Crystal, System, Theory, Remark, "ε(+1/0) − E_VBM, Si₀.₅Ge₀.₅ [eV]"
ordinary Si-Si bond close to the interface of SiO₂ with Si₀.₅Ge₀.₅(001) coherently strained to Si, 1.6 Å into the Si0.5Ge0.5 from interface 1, r2SCAN meta-GGA, one site in one model; one charge is only metastable; the same calculation in HSE06 missed its lab check, -1.56